Computed values

O7 Pb2 V2 (space group P1̄, No. 2) | r2SCAN+rVV10 | ρ_calc: 6.97 g/cm³ | E_compound − E_competing phases: 23 meV/atom | cohesive energy Ec: 5.47 eV per atom [experiment: O7 Pb2 V2 (chervetite, P21/c): density 6.49 g/cm³]
Be1 C4 N4 Se4 Zn1 (space group P2₁, No. 4) | r2SCAN | ρ_calc: 2.54 g/cm³ | E_compound − E_competing phases: 344 meV/atom | cohesive energy Ec: 4.59 eV per atom
Al3 Ir4 Mg1 (space group Cmmm, No. 65) | r2SCAN | ρ_calc: 13.30 g/cm³ | E_compound − E_competing phases: -7 meV/atom | cohesive energy Ec: 6.07 eV per atom | electronic density of states at the Fermi level N(EF): 0.13 per eV per atom
CsRbGe2Br6 (space group R3) | r2SCAN | ρ_calc: 3.84 g/cm³ | E_compound − E_competing phases: 8 meV/atom | cohesive energy Ec: 2.93 eV per atom
Br1 Cl1 Si1 (space group P2₁/m, No. 11) | r2SCAN+D4 | ρ_calc: 2.61 g/cm³ | E_compound − E_competing phases: 60 meV/atom
chalcopyrite CaGeN₂ | r2SCAN | ρ_calc: 4.41 g/cm³
K1 Na1 O6 P2 (space group P1, No. 1) | r2SCAN+rVV10 | ρ_calc: 2.57 g/cm³ | E_compound − E_competing phases: 30 meV/atom | cohesive energy Ec: 5.06 eV per atom
alpha-ZnP₂ | r2SCAN | ρ_calc: 3.59 g/cm³ | E_compound − E_competing phases: -122 meV/atom | cohesive energy Ec: 3.08 eV per atom [experiment: density 3.51 g/cm³ (tetragonal)]